Formula  Space group  System  Theory  Remark  Result  experiment
austenite (iron)  -  -  GGA-PBE  not the ground state  net magnetic moment μ 1.0 μB per atom  Fe (fcc, Fm-3m): saturation moment per atom = 2.5 μB (film, metastable fcc, epitaxial, high-spin, lattice constant 3.65 A)
SnCSe4  C2/m  -  MACE-MPA-0 (machine-learned potential)  -  formation energy per atom 0.3 eV per atom  -
4H-silicon carbide  P6_3mc  -4.5% (0001) biaxial strain, out-of-plane dimension fixed  GGA-PBE  -  computed lowest direct bandgap 3.192 eV  unstrained SiC (3C, F-43m): smallest direct gap = 5.8 eV (X5v-X1c critical point transition, assigned with band calculation, reflectivity)
TiSnS4  Cm  -  PBE+D3(BJ)  -  formation energy per atom -0.9 eV per atom  -
Mg4SSe2Te  Cm  -  BLYP  -  average volume per atom 28 Å3/atom  -
Al2NCl  -  sheet  GLLB-SC  -  computed electronic band gap 4.4 eV  -
ordered GaP0.25As0.75  Pc  -  GGA-PBE  -  relative energy vs. Pmm2 ordering 0.023 meV atom⁻¹  -
ZnGe2Sn3O6  P4mm  -  rev-vdW-DF2  -  average volume per atom 17 Å3/atom  -
ordered Mg0.5Zn0.5F2  Cmmm  shear strain of +3% between the [010] and [001] directions  GW (G0W0 from PBE)  -  computed lowest direct bandgap 8.844 eV  -
NaCl-type thallium bromide  -  +2.4% [001] uniaxial strain  MS2  -  computed electronic band gap 2.1 eV  unstrained TlBr (CsCl type, Pm-3m): band gap = 2.7 eV (approximate)
Ta2O5 (tantalum pentoxide)  Pmm2  -  GGA-PBE  -  effective mass of electrons 0.58 mₑ  -
ScBN2  R3m  on the lattice of InBN2  r2SCAN+rVV10  -  computed lowest direct bandgap 2.935 eV  -
ordered Sn0.5Ge0.5Se0.5Te0.5  Pmn2_1  under biaxial strain of -1.5% in the (010) plane  rev-vdW-DF2  -  ΔE vs. the undeformed cell 3.499 meV atom⁻¹; mean in-plane normal stress in the tension-positive convention -1.311 GPa  -
Sr3FeWO7  I4mm  -  SevenNet-l3i5 (machine-learned potential)  -  lowest zone-center optical phonon frequency (negative if imaginary) 59.65 cm^-1  -
Co2NiAg  Pmm2  -  r²SCAN  -  electronic DOS in a window of about ±0.2 eV centered on the Fermi energy 0.843 states/eV per atom; average Fermi velocity 3.108 10⁵ m/s; near-E_F spin polarization -66.92 %; maximum local spin moment 1.981 Bohr magnetons  -
NiAgIn  P3m1  -1% [1-100] uniaxial strain  GGA-PBE  -  electronic DOS in a window of about ±0.2 eV centered on the Fermi energy 0.493 states/eV per atom  -